Calculated properties

| Compound | Space group | Theory | Average distance from La to its 2 nearest neighbors [angstrom] |
|---|---|---|---|
| La5YSnSiC2 | #71 | r²SCAN | 2.594 |
| La3Ti3Al2C2 | Fmmm | r²SCAN | 2.636 |